Calculated properties

r2SCAN+rVV10 predicts that Cs3RbAgAu3 in R-3m has a heat of formation of -0.18 eV/atom.

r2SCAN+rVV10 gives BaIn2Te4 in Cccm a heat of formation of -0.96 eV/atom.

r²SCAN predicts that LiSr2Zn2Ga in P-6m2 has a heat of formation of -0.24 eV/atom.

r2SCAN+rVV10 gives LaO(ClO2) in Pcca a heat of formation of -1.95 eV/atom.

r²SCAN predicts that L21 Ru2MnSb has a heat of formation of -0.24 eV/atom.

r2SCAN+rVV10 predicts that Ca(OH)I in C2/m has a heat of formation of -2.03 eV/atom.

PBEsol gives Y4BCF in R-3m a heat of formation of -1.03 eV/atom.

r2SCAN+rVV10 gives RbKO in P-62m a heat of formation of -1.16 eV/atom.

rev-vdW-DF2 predicts that ZrSn2F8 in C2 has a heat of formation of -3.03 eV/atom.

r2SCAN+rVV10 predicts that sodium magnesium phosphate in I-4 has a heat of formation of -2.65 eV/atom.

r²SCAN gives CsPHF5 in P1 a heat of formation of -2.58 eV/atom.

r²SCAN predicts that ZnAl2P4 in Pna21 has a heat of formation of -0.50 eV/atom.

r²SCAN predicts that ZnGaON in Pmc21 has a heat of formation of -1.08 eV/atom.

r²SCAN gives KP2N3F2 in P321 a heat of formation of -1.50 eV/atom.

r2SCAN+rVV10 gives Pr3HfSb5 in P63/mcm a heat of formation of -1.12 eV/atom.

r²SCAN gives double perovskite calcium orthotellurate a heat of formation of -2.62 eV/atom.